Calculated properties

Formula & Case & Theory & Remark & Displacement of the most displaced sheet atom [Å] & Total magnetization [μB] \\
\hline
lone N$_2$ molecule on free-standing 2D 1H-MoS$_2$ with one S vacancy in the top plane and one in the bottom plane, as close as possible & chemisorbed & r²SCAN+rVV10 & one such state, which may not be the lowest & 0.26 & 0.00 \\
one H2 molecule on free-standing graphene with a divacancy rebuilt as three pentagons and three heptagons & in its physisorption well & r²SCAN+rVV10 & the molecule can also react with the sheet & 0.00 & 0.00 \\